Computed values

copper mercury aluminum telluride CuHg<sub>2</sub>AlTe<sub>4</sub> [No. 82]
functional: r²SCAN
remark: without LO-TO splitting
top zone-centre optical mode: 308 cm⁻¹

Zr<sub>2</sub>VAl<sub>3</sub> intermetallic [No. 166], ε_[0001] = -2.4%, uniaxial
functional: HSE
remark: doubtful; without LO-TO splitting
top zone-centre optical mode: 460 cm⁻¹

Ga<sub>4</sub>NP<sub>3</sub> [No. 25]
functional: PET-MAD-S 1.6 (machine-learned potential)
remark: without LO-TO splitting
top zone-centre optical mode: 544 cm⁻¹

Cd<sub>2</sub>HgSSe<sub>2</sub> [No. 156]
functional: HSE
atomic volume: 28.0 Å³ per atom

yttrium scandium oxide YScO<sub>3</sub> [No. 74]
functional: HSE06+BSE
589 nm refractive index with excitonic contributions included: 2.157

MoRu [Pm-3m]
functional: GGA-PBEsol
atomic volume: 14.6 Å³ per atom

BaLa3Al8 [P3m1]
functional: PET-MAD-S 1.6 (machine-learned potential)
bulk elastic modulus: 50 GPa

titanium tantalum vanadium nitride TiTa<sub>2</sub>V<sub>3</sub>N<sub>6</sub> [No. 156], in the unit cell of TiTa<sub>2</sub>Nb<sub>3</sub>N<sub>6</sub>
functional: r²SCAN+D3(BJ)
magnetic moment: 0.08 Bohr magnetons per atom

CsKIn<sub>2</sub>Pb<sub>2</sub> intermetallic [No. 99]
functional: SCAN+rVV10
atomic volume: 36.8 Å³ per atom

W6MoSn [Pm-3]
functional: r²SCAN+SOC
formation energy from the elements: 0.31 eV per atom

gadolinium manganese iron silicide GdMnFeSi<sub>2</sub> [No. 119]
functional: r²SCAN
remark: doubtful
atomic volume: 16.0 Å³ per atom

strontium lanthanum tantalum oxide Sr<sub>2</sub>LaTaO<sub>6</sub> [No. 148], in the unit cell of Ba<sub>2</sub>LaTaO<sub>6</sub>
functional: r²SCAN-L
calculated band gap E<sub>g</sub>: 3.81 eV

Cd<sub>3</sub>Mg<sub>3</sub>S<sub>5</sub>Se [No. 156]
functional: GGA-PBEsol
calculated band gap E<sub>g</sub>: 1.64 eV

Ti<sub>6</sub>InSn intermetallic [No. 200]
functional: r²SCAN+rVV10
atomic volume: 17.8 Å³ per atom

AuRbKBr<sub>3</sub>Cl [No. 6]
functional: DFT-LDA
atomic volume: 30.8 Å³ per atom

Cu<sub>2</sub>MgGeTeSe<sub>3</sub> [No. 8]
functional: DFT-LDA
remark: doubtful: it includes the strain energy of another functional's geometry
formation energy from the elements: -0.39 eV per atom

indium gallium antimonide In<sub>4</sub>Ga<sub>3</sub>Sb<sub>7</sub> [No. 160]
functional: HISS
calculated band gap E<sub>g</sub>: 0.37 eV

HgCu<sub>2</sub>GeS<sub>2</sub>Se<sub>2</sub> [No. 5]
functional: r²SCAN0
calculated band gap E<sub>g</sub>: 1.74 eV

RbFeSe2 [C2/c], +1.6% biaxial strain in the (010) plane
functional: GGA-PBEsol
atomic volume: 28.3 Å³ per atom

BiSrAsO<sub>6</sub> [No. 149]
functional: DD-r²SCANH
calculated direct band gap: 4.420 eV

In<sub>2</sub>PSb [No. 122]
functional: r²SCAN
atomic volume: 30.1 Å³ per atom

BaCaCO3F2 [P63/mmc]
functional: r²SCAN
volumetric mass density: 4.255 g cm⁻³
average nearest-neighbor distance ⟨d<sub>NN</sub>⟩: 1.821 Å
lattice parameter along the a axis: 4.942 Å
lattice constant c: 10.16 Å
average distance from the Ca site to its 5 nearest neighbors: 2.359 Å

MgCdPt<sub>2</sub>In<sub>2</sub> intermetallic [No. 115], (001) in-plane biaxial strain of -1%
functional: HSEsol
atomic volume: 20.8 Å³ per atom

cesium potassium palladium chloride CsKPdCl<sub>4</sub> [No. 47]
functional: r²SCAN
calculated band gap E<sub>g</sub>: 1.89 eV